When monoclinic MnGe₅Cl₁₂ in No. 12 is calculated with r2SCAN+U+rVV10, the net magnetization is 0.13 T.

We ran r2SCAN+rVV10 on orthorhombic BaCaCuTe₃ in No. 63 and found that its 450 nm reflectance is 22 %, its 550 nm reflectance is 17 %, its 633 nm reflectance is 11 % and its 650 nm reflectance is 10 %.

When orthorhombic Hf₂CuZn₃ in No. 69 is calculated with r²SCAN, the unscreened Drude plasma energy is 5.01 eV, the smallest principal value of unscreened ħω_p is 4.37 eV, the lowest plasmon energy ħω_pl is 15.81 eV, the −ε′/ε″ (633 nm) is 0.31, the opaque-surface solar absorptance α_sol is 45 % and the light transmittance τ_v of a 10 nm layer is 33 %.

When Ba2MgRh2 in Immm is calculated with r²SCAN, the position of the reflectivity dip is 520 nm and the R_min at the reflectivity dip is 45 %.

When tetragonal cerium(III) oxychloride in No. 129 is calculated with r2SCAN+U, the pressure derivative of the band gap is -48.6 meV/GPa, the calculated dE_g/d ln V is 3.67 eV, the calculated logarithmic volume derivative of the minimum direct bandgap is 3.67 eV, the logarithmic volume derivative of the magnetic moment is 0.03 and the bulk modulus of elasticity is 75.5 GPa.

We ran r2SCAN+rVV10 on monoclinic KTl₂SeF in No. 11 and found that its hole effective mass along [010] is 1.2 m₀, its effective mass of holes at 4° to the bc-plane normal is 1.2 m₀ and its hole effective mass m_h* at 4° from [001] is 3.2 m₀.

When tetragonal YAuGa₅ in No. 123 is calculated with r²SCAN, the interband ε_2 at 3 eV is 14 and the interband ε_2 at 5 eV is 6.8.

We ran r2SCAN+rVV10 shifted to the HSE06 gap on monoclinic Rb₂SmPuTe₄ in No. 10 and found that its refractive index at 589 nm nearly normal to the ab plane is 2.43, its refractive index n at 6° from [100] (λ = 589 nm) is 2.77 and its refractive index at 589 nm for light polarized along b is 2.83.

When monoclinic RbTl₂NpCl₈ in No. 10 is calculated with r2SCAN+rVV10, the net spin moment is 0.17 μ_B/atom.

When triclinic VSb₃(PO₄)₆ in No. 1 is calculated with r2SCAN+U, the volume per atom is 13.1 Å3/atom.

We ran r2SCAN+rVV10 on monoclinic LaCuSe₂ in No. 14 and found that its elastic constant C46 is -1.7 GPa.

We ran r2SCAN+rVV10 on monoclinic K₂Sn₂Se₅ in No. 15 and found that its hole effective mass m_h* at 17° from [001] is 0.55 m₀, its hole effective mass along [010] is 2.5 m₀ and its effective mass of holes at 17° to the bc-plane normal is 2.8 m₀.